Computed values

Formula; Case; Method; Remark; Result
H loss from SiHI₂* to give SiI₂* and H* on the Si-terminated (110) facet of Mo₃Si already carrying 5.9 O adatoms per nm²; surface cell area 1.35 nm²; harmonic transition-state theory on r2SCAN+rVV10//rev-vdW-DF2; "the same calculation in rev-vdW-DF2 missed its lab check on clean surfaces' barriers; the layer rearranges into a higher form than its reference, and a lower one may exist; an adsorbed state may be short-lived"; log10 kb (s⁻¹ per site, unit coverages) at 300 °C 10.1
the reaction SiH4* → SiH3* + H* on Ni/Si-terminated NiSi(111) precovered with 1.9 (EtCp) per nm²; 1.54 nm² cell; harmonic transition-state theory on RPBE//rev-vdW-DF2; the saddle has no imaginary mode on a rigid slab; "log10 kb (s⁻¹ per site, unit coverages) at 300 °C -0.6; log10 of the reactive sticking probability at 300 °C, assuming no blocking by the layer -7.1"